Calculated properties

Crystal, Space group, Functional, Result
LiAl2H7, C2/c, r2SCAN meta-GGA, mass that the first step gives off as H2 4.45 %
CuGaO2, P-6m2, r²SCAN+U, formation energy -1.2 eV/atom
CoTcO3, R-3, r2SCAN meta-GGA, volume 11 Å³/atom
Ag2ZnIn, P4/mmm, r²SCAN+rVV10, volume 17 Å³/atom
MnFeHfN3, Pnma, r2SCAN meta-GGA, calculated band gap 0.0 eV
PNO5, Cc, r²SCAN+rVV10, volume 13 Å³/atom
Sr3MgTcO6, R-3c, HSE06 hybrid DFT, calculated least direct gap 3.38 eV
ThOsSiO, P4/nmm, r2SCAN meta-GGA, bulk modulus 163 GPa